BaSrCa2Zr2Ti2O12 [R3m] | WC (remark: doubtful: it includes the strain energy of another functional's geometry) | energy of mixing from BaSr3Zr2Ti2O12 and BaCa3Zr2Ti2O12 in the R3m structure 2.269 meV/atom